Sr₂OsH₆ [#225] by DFT-PBEsol => conduction-band effective mass 0.73 m_0